Computed values

AM05 run on Au8 Ba1 Cu4 (No. 12), silver dopant on a gold site (14-fold site), 1 of 16 replaced finished: DOS near E_F (about ±0.4 eV) = 0.248 states/eV per atom
LDA run on As1 N2 U2 (11-20) surface (No. 164), film 7.6 angstroms in thickness finished: calculated E_g = 0.00 eV
PBEsol run on Au1 Bi1 Ca1 (No. 166), neutral antisite calcium on the gold sublattice, 24-atom host supercell finished: DOS near E_F (about ±0.4 eV) = 0.267 states/eV per atom
SOGGA11 run on Au3 Sb2 (No. 72), gallium dopant on an antimony site, 1 of 12 replaced (remark: doubtful: it includes the strain energy of another functional's geometry) finished: substitution energy E_sub = -0.16 eV
r2SCAN run on orthorhombic lanthanum yttriate, tantalum dopant on an yttrium site, 1 of 8 replaced finished: lattice parameter a = 6.072 Å, b-axis length = 8.450 Å, lattice parameter c = 5.855 Å, average distance from the dopant site to its 6 nearest neighbors = 2.144 Å, volumetric strain based on volume per atom = -1.694 %
r2SCAN run on Al6 Ti1 (No. 12) finished: DOS near E_F (about ±0.4 eV) = 0.590 states/eV per atom
PBEsol run on Mn1 Sb1 Te1, neutral antisite tellurium on the antimony sublattice in a sheet, 36-atom host supercell finished: vertical height h between the lowest and highest atoms = 3.667 Å, average displacement of first-nearest-neighbor atoms away from the defect site = -0.005 Å, displacement d_max of the most displaced host atom = 0.078 Å
r²SCAN+SOC run on Nb5 V1 W4 (101) surface (No. 123), film 9.4 angstroms in thickness (remark: doubtful: it includes the strain energy of another functional's geometry) finished: surface energy γ = 3.30 J/m^2
r2SCAN run on Mo1 Nb14 Ta1 (No. 123), neutral niobium vacancy (site 2 of 5), 32-atom host supercell finished: average displacement of first-nearest-neighbor atoms away from the defect site = -0.120 Å, displacement d_max of the most displaced host atom = 0.120 Å
PBEsol run on La1 Na1 S4 Sr2 (No. 10), neutral sulfur vacancy (next to 1 La, 2 Na and 3 Sr), 32-atom supercell, referenced to the pure elements finished: defect formation energy = 4.20 eV
PBEsol run on Mg2WRh3 (P4/mmm), Sn substituting for Mg, 1 in 8 finished: DOS near E_F (about ±0.4 eV) = 0.568 states/eV per atom
HISS run on YAgSe2 (P-3m1) finished: effective mass of electrons = 0.65 m_e